DFT results

formula  system  theory  remark  result
initially bare Ge(100), with buckled dimers (p(2×2)), then modified (added O: 18.8 per nm²)  recoil ejection of GeO from the surface, kick along the outward normal to the group GeO as a whole with ligands that it shared with its neighbours, which has 3 Ge-O and 1 O-Ge bonds to the surface and whose Ge lies 1.11 Å below the highest atom, 1.28 nm² cell at 0 K, one trajectory after a recoil of 18.21 eV, the departing fragment being the kicked atoms with any ligands that hung on them, less any that have broken away  r²SCAN molecular dynamics  -  elevation gain of the departing fragment at 100.11 fs 3.51 Å; elevation gain of the departing fragment at 134.23 fs 4.01 Å; elevation gain of the departing fragment at 181.9 fs 4.52 Å
reconstructed F-terminated a-HfO<sub>2</sub> surface  recoil ejection of HfF from the surface, one trajectory at a recoil energy of 26.12 eV, collective outward-normal kick to HfF including bridging ligands, 4 Hf-O, 2 Hf-F and 1 F-Hf surface bonds, Hf 3.49 Å below the highest atom, 1.19 nm² cell, 0 K, departing species defined as the kicked atoms and any ligands hanging on them, excluding any that split off  r²SCAN molecular dynamics  a learned potential made the glass  elevation gain of the departing fragment at 97.76 fs 3.54 Å; elevation gain of the departing fragment at 117.91 fs 4.04 Å; elevation gain of the departing fragment at 138.57 fs 4.53 Å; elevation gain of the departing fragment at 159.58 fs 5.03 Å; elevation gain of the departing fragment at 180.8 fs 5.51 Å; elevation gain of the departing fragment at 204.5 fs 6.00 Å
HCl-dosed clean amorphous InGaZnO<sub>4</sub>, 6.0 HCl/nm²  recoil ejection of GaCl from the surface, kick along the outward normal to the group GaCl as a whole with ligands that it shared with its neighbours, which has 4 Ga-O and 1 Cl-Zn bonds to the surface and whose Ga lies 3.52 Å below the highest atom, 1.16 nm² cell at 0 K, one trajectory after a recoil of 14.28 eV, the departing fragment being the kicked atoms with any ligands that hung on them, less any that have broken away  r²SCAN molecular dynamics  may be off, as the trajectory didn't conserve energy well; a learned potential made the glass  elevation gain of the departing fragment at 106.3 fs 3.51 Å; elevation gain of the departing fragment at 133.3 fs 4.02 Å; elevation gain of the departing fragment at 167.8 fs 4.51 Å; elevation gain of the departing fragment at 202.3 fs 5.02 Å; elevation gain of the departing fragment at 248.8 fs 5.51 Å
wurtzite-phase ZnO (10-10), bare prior to replacing O with 2 F (4.5 per square nanometre)  recoil ejection of ZnF from the surface, one trajectory at a recoil energy of 7.219 eV, collective outward-normal kick to ZnF including bridging ligands, 1 Zn-O, 4 Zn-F and 1 F-Zn surface bonds, Zn 0.88 Å below the highest atom, 1.34 nm² cell, 0 K, departing species defined as the kicked atoms and any ligands hanging on them, excluding any that split off  r²SCAN molecular dynamics  may be off, as the trajectory didn't conserve energy well  elevation gain of the departing fragment at 129.2 fs 3.53 Å; elevation gain of the departing fragment at 164.12 fs 4.02 Å; elevation gain of the departing fragment at 199.18 fs 4.50 Å; elevation gain of the departing fragment at 235.18 fs 5.03 Å
reconstructed amorphous Al<sub>2</sub>O<sub>3</sub> with OH  recoil ejection of Al(OH) from the surface, centre-of-mass kick of 17.14 eV on Al(OH) along the outward normal, anchored by 3 Al-O bonds, Al 1.63 Å under the highest atom, 1.11 nm² cell, 0 K, one trajectory, fragment defined as the kicked atoms plus attached ligands, excluding any that came off  r²SCAN molecular dynamics  a learned potential made the glass  elevation gain of the departing fragment at 83.8 fs 3.51 Å